DFT results

Compound  Case  Functional  Remark  Result
gaseous B(PH3)  name: (phosphine)boron  ωB97M-V//ωB97X-D3(BJ)  not checked against measurements; a ground state's spin is unsure  vertical ionisation energy (VIE) 6.96 eV; adiabatic ionization energy 6.70 eV; vertical electron affinity 0.35 eV; adiabatic electron affinity EA_ad 0.71 eV
gaseous Ga(SiH3)2  name: bis(silyl)gallium  B2GP-PLYP-D3(BJ)//ωB97X-D3(BJ)  not checked against measurements  vertical ionisation energy (VIE) 7.06 eV; adiabatic ionization energy 6.14 eV; vertical electron affinity 1.07 eV; adiabatic electron affinity EA_ad 1.80 eV; E(neutral) − E(anion) at the anion's equilibrium geometry 2.44 eV
gaseous SnF(NH2)3  name: triamidofluorotin  PBE0-D3(BJ)//ωB97X-D3(BJ)  not checked against measurements  vertical ionisation energy (VIE) 9.70 eV; adiabatic ionization energy 8.85 eV; adiabatic electron affinity EA_ad 0.54 eV; E(neutral) − E(anion) at the anion's equilibrium geometry 2.01 eV
gaseous Ta(NtBu)(OH)  name: (tert-butylimido)(hydroxo)tantalum  B2GP-PLYP-D3(BJ)//ωB97X-D3(BJ)  not checked against measurements  vertical ionisation energy (VIE) 6.55 eV; adiabatic ionization energy 6.44 eV; adiabatic electron affinity EA_ad 0.92 eV; E(neutral) − E(anion) at the anion's equilibrium geometry 1.37 eV
gaseous Si(O)MeF  name: fluoro(methyl)oxosilicon  CCSD(T)//ωB97X-D3(BJ)  not checked against measurements  vertical ionisation energy (VIE) 11.13 eV; adiabatic ionization energy 10.57 eV; adiabatic electron affinity EA_ad 0.76 eV; E(neutral) − E(anion) at the anion's equilibrium geometry 1.77 eV
gaseous IrCl2Br  name: bromodichloroiridium  r2SCAN-D4//ωB97X-D3(BJ)  not checked against measurements  vertical ionisation energy (VIE) 9.20 eV; vertical electron affinity 2.91 eV
gaseous NHBr  name: bromohydridonitrogen  ωB97M-V//ωB97X-D3(BJ)  not checked against measurements  vertical ionisation energy (VIE) 10.40 eV; vertical electron affinity 1.24 eV; adiabatic electron affinity (AEA) with the anion as a loose complex of fragments 1.60 eV; VDE of the anionic complex of weakly interacting fragments 3.76 eV
gaseous In(OAc)2  name: bis(acetato)indium  B2GP-PLYP-D3(BJ)//ωB97X-D3(BJ)  not checked against measurements  vertical ionisation energy (VIE) 8.14 eV; adiabatic ionization energy 6.92 eV; vertical electron affinity 1.83 eV; adiabatic electron affinity EA_ad 2.68 eV; E(neutral) − E(anion) at the anion's equilibrium geometry 3.43 eV
gaseous Mg(OH)(OiPr)  name: hydroxo(isopropoxo)magnesium  PBE0-D3(BJ)//ωB97X-D3(BJ)  not checked against measurements  vertical ionisation energy (VIE) 9.12 eV; adiabatic ionization energy 8.73 eV; adiabatic electron affinity EA_ad 0.51 eV; E(neutral) − E(anion) at the anion's equilibrium geometry 1.27 eV
gaseous Sc(SiH3)Cl2  name: dichloro(silyl)scandium  PBE0-D3(BJ)//ωB97X-D3(BJ)  not checked against measurements  vertical ionisation energy (VIE) 9.12 eV; AIE (cation rearranges) 7.92 eV; vertical electron affinity 1.64 eV; adiabatic electron affinity EA_ad 1.93 eV; E(neutral) − E(anion) at the anion's equilibrium geometry 2.18 eV
gaseous Zn(SiMe3)  name: (trimethylsilyl)zinc  r2SCAN-D4//ωB97X-D3(BJ)  not checked against measurements  vertical ionisation energy (VIE) 6.37 eV; adiabatic ionization energy 6.05 eV; vertical electron affinity 0.46 eV; adiabatic electron affinity EA_ad 0.73 eV; E(neutral) − E(anion) at the anion's equilibrium geometry 0.96 eV
gaseous Ru(CO)4(SMe2)  name: tetracarbonyl(dimethyl sulfide)ruthenium  ωB97M-V//ωB97X-D3(BJ)  not checked against measurements  vertical ionisation energy (VIE) 7.63 eV; adiabatic ionization energy 6.63 eV; adiabatic electron affinity (AEA) with the anion as a loose complex of fragments 0.90 eV; VDE of the anionic complex of weakly interacting fragments 2.88 eV
gaseous CrO2Cl  name: chlorodioxochromium  r2SCAN-D4//ωB97X-D3(BJ)  not checked against measurements; the double hybrid and the other functionals disagree  vertical ionisation energy (VIE) 10.62 eV; adiabatic ionization energy 10.34 eV; vertical electron affinity 2.70 eV; adiabatic electron affinity EA_ad 3.12 eV
gaseous TaCl2(OH)  name: dichloro(hydroxo)tantalum  r2SCAN-D4//ωB97X-D3(BJ)  not checked against measurements; a ground state's spin is unsure  vertical ionisation energy (VIE) 7.16 eV; adiabatic ionization energy 7.06 eV; vertical electron affinity 0.51 eV; adiabatic electron affinity EA_ad 0.87 eV
gaseous Cr(PF3)3  name: tris(trifluorophosphine)chromium  PBE0-D3(BJ)//ωB97X-D3(BJ)  not checked against measurements; a ground state's spin is unsure  vertical ionisation energy (VIE) 7.19 eV; adiabatic ionization energy 6.02 eV; vertical electron affinity 1.50 eV; adiabatic electron affinity EA_ad 1.86 eV; E(neutral) − E(anion) at the anion's equilibrium geometry 2.26 eV
gaseous AlEtCl  name: chloro(ethyl)aluminium  B2GP-PLYP-D3(BJ)//ωB97X-D3(BJ)  not checked against measurements  vertical ionisation energy (VIE) 7.60 eV; vertical electron affinity 1.04 eV; adiabatic electron affinity EA_ad 1.46 eV; E(neutral) − E(anion) at the anion's equilibrium geometry 1.79 eV
gaseous Mn(MeCp)(CO)2  name: dicarbonyl(methylcyclopentadienyl)manganese  r2SCAN-D4//ωB97X-D3(BJ)  not checked against measurements; a ground state's spin is unsure  vertical ionisation energy (VIE) 7.10 eV; vertical electron affinity 1.15 eV; adiabatic electron affinity EA_ad 1.57 eV
gaseous SnCl2(NMe3)  name: dichloro(trimethylamine)tin  B2GP-PLYP-D3(BJ)//ωB97X-D3(BJ)  not checked against measurements  vertical ionisation energy (VIE) 8.81 eV; adiabatic ionization energy 8.36 eV; adiabatic electron affinity (AEA) with the anion as a loose complex of fragments 0.54 eV; VDE of the anionic complex of weakly interacting fragments 1.84 eV
gaseous BH2(NH3)  name: amminedihydridoboron  CCSD(T)//ωB97X-D3(BJ)  not checked against measurements  vertical ionisation energy (VIE) 6.10 eV; adiabatic ionization energy 5.61 eV; adiabatic electron affinity (AEA) with the anion as a loose complex of fragments 1.54 eV; VDE of the anionic complex of weakly interacting fragments 1.48 eV
gaseous RhOI  name: iodooxorhodium  ωB97M-V//ωB97X-D3(BJ)  not checked against measurements; spin-contaminated  vertical ionisation energy (VIE) 9.18 eV
gaseous HCOOMe  name: methyl formate  r2SCAN-D4//ωB97X-D3(BJ)  this method's mean absolute error is over its lab check's limit  vertical ionisation energy (VIE) 10.82 eV
gaseous LaCl2(NEtMe)  name: dichloro(ethylmethylamido)lanthanum  r2SCAN-D4//ωB97X-D3(BJ)  not checked against measurements  vertical ionisation energy (VIE) 8.07 eV; adiabatic ionization energy 7.32 eV; vertical electron affinity 0.95 eV; adiabatic electron affinity EA_ad 1.00 eV; E(neutral) − E(anion) at the anion's equilibrium geometry 1.12 eV
gaseous WSCl4  name: tetrachlorosulfidotungsten  PBE0-D3(BJ)//ωB97X-D3(BJ)  not checked against measurements; an electronic state is unsure  vertical ionisation energy (VIE) 10.47 eV
gaseous Ru(PF3)3  name: tris(trifluorophosphine)ruthenium  PBE0-D3(BJ)//ωB97X-D3(BJ)  not checked against measurements; a ground state's spin is unsure  vertical ionisation energy (VIE) 8.44 eV; adiabatic ionization energy 7.30 eV; vertical electron affinity 1.87 eV; adiabatic electron affinity EA_ad 2.54 eV